At the r2SCAN+SOC level, an Au4 Pt5(100) slab [I4/mmm, tetragonal] (thickness t = 8.5 Å) shows a near-Fermi-level density of states (DOS, window half-width ≈ 0.2 eV) of 0.973 states/eV per atom.
According to r2SCAN+D4, 9R Li has a near-Fermi-level density of states (DOS, window half-width ≈ 0.2 eV) of 0.455 states/eV per atom and an average Fermi velocity of 8.384 10⁵ m/s.
According to DFT (PBEsol), VSn2 [P6422] has a near-Fermi-level density of states (DOS, window half-width ≈ 0.2 eV) of 0.737 states/eV per atom, a spin polarization near the Fermi level of 28.07 % and a highest spin magnetic moment among all atomic sites of 0.474 μB.
According to DFT-LDA, an Al1 Ca1 Pd1 Si2(100) slab [I-4m2, tetragonal] (thickness t = 4.1 Å) has a near-Fermi-level density of states (DOS, window half-width ≈ 0.2 eV) of 0.286 states/eV per atom.
According to DFT (PBEsol), the (100) surface of SrZn2Al2 [I4/mmm] (6.3 Å film) (remark: doubtful) has a near-Fermi-level density of states (DOS, window half-width ≈ 0.2 eV) of 0.644 states/eV per atom.
At the DFT (PBEsol) level, a (110) film of Sr2CaMg3 (about 9 Å thick (on the ordered crystal's own axes), with Na for the outermost Ca) shows a near-Fermi-level density of states (DOS, window half-width ≈ 0.2 eV) of 0.909 states/eV per atom.
At the vdW-DF3-opt2 level, Ga1 O2 Pd1 [R-3m, rhombohedral] shows a near-Fermi-level density of states (DOS, window half-width ≈ 0.2 eV) of 0.123 states/eV per atom.
At the r2SCAN+SOC level, the (11-20) surface of MgVN2 [R-3m] (5.8 Å film) shows a near-Fermi-level density of states (DOS, window half-width ≈ 0.2 eV) of 0.223 states/eV per atom, a highest spin magnetic moment among all atomic sites of 1.054 μB and a largest magnitude of the atomic orbital moment μ_L of 0.011 μB.
According to vdW-DF3-opt2, an Ag2 Ba1 Ga1 Sn1(100) slab [P4/nmm, tetragonal] (thickness t = 4.7 Å) has a near-Fermi-level density of states (DOS, window half-width ≈ 0.2 eV) of 0.593 states/eV per atom.
According to HISS, a Mo2 Nb3 W2(10-11) slab [R-3m, rhombohedral] (thickness t = 7.7 Å) has a near-Fermi-level density of states (DOS, window half-width ≈ 0.2 eV) of 0.687 states/eV per atom.
At the HSE03 level, a 4H hexagonal Ag(11-20) slab (thickness t = 7.2 Å) (remark: doubtful) shows a near-Fermi-level density of states (DOS, window half-width ≈ 0.2 eV) of 0.168 states/eV per atom.
According to DFT (PBEsol), an Al4 Au1 Pd1(101) slab [P4/mmm, tetragonal] (thickness t = 13.7 Å) has a near-Fermi-level density of states (DOS, window half-width ≈ 0.2 eV) of 0.432 states/eV per atom.
According to DFT-LDA, the (110) surface of Au5CuBi4 [I4] (12.1 Å film) has a near-Fermi-level density of states (DOS, window half-width ≈ 0.2 eV) of 0.492 states/eV per atom.
According to MS1, HfRhAs [P-62m] has a near-Fermi-level density of states (DOS, window half-width ≈ 0.2 eV) of 0.380 states/eV per atom.
According to r2SCAN+D3(BJ)-ATM, a Bi1 O2 Sc2(101) slab [I4/mmm, tetragonal] (thickness t = 10.5 Å) (remark: doubtful) has a near-Fermi-level density of states (DOS, window half-width ≈ 0.2 eV) of 0.093 states/eV per atom.
At the r2SCAN meta-GGA level, a 2D sheet of Mo1 Nb2 Se6 [C2/m, monoclinic] (2-layer-thick film) shows a near-Fermi-level density of states (DOS, window half-width ≈ 0.2 eV) of 0.278 states/eV per atom.